DFT results

Formula, System, Method, Remark, Result
gaseous P(CF3)3, name: tris(trifluoromethyl)phosphine, binary-encounter-Bethe (BEB) theory on Hartree-Fock orbitals with an ωB97M-V threshold, not checked against measurements, total electron-impact ionization cross section at 100 eV 14.2 Å²; total electron-impact ionization cross section at 200 eV 13.3 Å²; total electron-impact ionization cross section at 500 eV 8.97 Å²; total electron-impact ionization cross section at 1000 eV 5.76 Å²
amorphous InGaZnO4, "O atom (bonded to 2 Ga and 2 Zn; to 2 Ga and 1 Zn without the defect; 3.80 Å from the defect) at interstitial H (charge +1; as a hydroxyl; nearest metals Zn at 2.3 Å, Zn at 2.6 Å, Zn at 2.6 Å, Zn at 2.7 Å and Ga at 2.8 Å)", r²SCAN, "not checked against measurements; a learned potential made the glass; without the cell's charged background, about 0.2 eV higher per unit of positive charge; with the core hole its sign may differ", initial-state O 1s core-level binding energy shift relative to the O average in the defect-free film 0.93 eV; initial-state O 1s core-level binding energy shift relative to the same atom in the defect-free structure 0.72 eV
amorphous HfO2 film surface with an areal OH density of 6.7/nm², "reaction O-[C3H9Si]* + Hf(OtBu)4 → O-Hf(OtBu)3* + [C3H9Si]OtBu (Hf(OtBu)4 = tetrakis(tert-butoxo)hafnium) at a full inhibitor layer of (dimethylamino)trimethylsilane (bound by SiMe3(NMe2) + H* → SiC3H9* + C2H7N; 2.5 per nm²), simulation cell cross-section 1.19 nm²", r²SCAN+rVV10, one patch of a glass that a learned potential made, Bader partial charge on the reacting Si atom in the transition-state structure 2.98 e; Bader partial charge on the reacting Hf atom in the transition-state structure 2.67 e
gaseous [LiCl]2, name: lithium chloride dimer, binary-encounter-Bethe (BEB) theory on Hartree-Fock orbitals with an ωB97M-V threshold, not checked against measurements, Maxwellian-averaged ionization rate coefficient at an electron temperature of 2 eV 2.8e-16 m³/s; Maxwellian-averaged ionization rate coefficient at an electron temperature of 3 eV 2.5e-15 m³/s; Maxwellian-averaged ionization rate coefficient at an electron temperature of 5 eV 1.7e-14 m³/s; Maxwellian-averaged ionization rate coefficient at an electron temperature of 10 eV 8e-14 m³/s